Calculated properties

When MoSeTe (R3m) (ε$_{biax}$ = -1% in the (0001) plane) is calculated with PBE+D3(BJ), the cell volume per atom is 21.5 Å³ per atom.

We ran DFT-LDA on RbBH$_{8}$O$_{7}$ (P$\bar{1}$) (remark: doubtful: it includes the strain energy of another functional's geometry) and found that its ΔH$_{f}$ is -1.50 eV per atom.

We ran r2SCAN meta-GGA on LaLuO$_{3}$ (P3m1) and found that its reciprocal of the direction-averaged inverse hole effective mass is 1.230 m_e, its c$_{11}$ is 221.7 GPa, its c$_{12}$ is 152.4 GPa, its c$_{13}$ is 90.94 GPa and its c$_{33}$ is 162.1 GPa.

We ran DFT (PBE) on GaAl$_{2}$BAs$_{4}$ (Cm) (P = 3 GPa) (remark: doubtful) and found that its lattice parameter along the a axis is 27.02 Å.

We ran PET-OMAD-S (machine-learned potential) on a sheet of MoReS4 (-1.6% biaxial strain in its plane) and found that its strain energy is 5.818 meV per atom and its average in-plane stress (tensile positive) is -2.142 N/m.

We ran DFT (PBEsol) on Li3Cd (Fm-3m) (+0.75% uniaxial strain along [111]) and found that its strain energy is 0.050 meV per atom and its uniaxial stress (+ tensile, − compressive) is 0.284 GPa.

When Cu is calculated with GFN1-xTB (tight binding), the arithmetic mean of the Voigt and Reuss shear moduli is 18.56 GPa, the aggregate Young's modulus Y (VRH) is 51.28 GPa, the c$_{11}$ is 87.62 GPa, the c$_{12}$ is 64.34 GPa, the c$_{44}$ is 25.39 GPa and the ν$_{H}$ is 0.382. Experiment gives it a shear modulus of 47 GPa (298 K), a Young's modulus of 125 GPa (annealed), a C11 of 170 GPa (fcc, single crystal, listed beside 0 K calculations), a C12 of 122.1 GPa (fcc), a C44 of 75 GPa (cubic, single crystal, 298 K) and a Poisson's ratio of 0.343 (A1 (fcc)).

We ran DFT (PBEsol) on Sr$_{2}$HfTiO$_{6}$ (Amm2) (ε$_{biax}$ = -2% in the (001) plane) and found that its lattice parameter along the a axis is 7.762 Å, its cell length b is 5.581 Å, its c-axis lattice parameter is 5.832 Å, its ρ is 6.541 g/cm³, its mean distance to the closest neighbouring atom is 2.056 Å and its shortest Ti nearest-neighbour distance is 1.848 Å.